Calculated properties

compound	symmetry	case	theory	remark	result
alpha-BaZrP2O8	C2/m	-	r2SCAN	-	calculated minimum direct band gap 5.005 eV
In2Al3P2Sb3	R3m	at 1 GPa	PBEsol	-	average volume per atom 27.0 Å³ per atom
TiZrGe	Ima2, no. 46	fixed TiNbGe cell	MS0	-	calculated electronic band gap 0.00 eV
ScCo2Si2	I4/mmm	-	r2SCAN	-	average volume per atom 13.4 Å³ per atom
KScTeSe	P1, no. 1	-	WC	-	calculated electronic band gap 1.00 eV
strontium hexafluoroplumbate	P312, no. 149	fixed SrSnF6 cell	r2SCAN	-	lowest zone-center optical phonon frequency (negative if imaginary) 43.72 cm^-1; ⟨ε∞⟩ 2.185; isotropically averaged refractive index n(λ → ∞) 1.478; optical anisotropy Δn (ne − no) 0.022
Ti3Sn	Pm-3m, no. 221	-	PBEsol	without LO-TO splitting	highest-frequency Γ mode without LO–TO splitting 246 cm^-1
Y2VAsO8	I-4m2, no. 119	-	r2SCAN	-	average volume per atom 13.2 Å³ per atom